Simulation summary

crystal	symmetry	functional	W_ad on Zn(0001) (r²SCAN+rVV10) [J/m²]	wetting ratio W_ad/2γ with Zn(0001) (r²SCAN+rVV10)
Ag₇Sn	Fm3̄m	r2SCAN+rVV10	1.78	1.498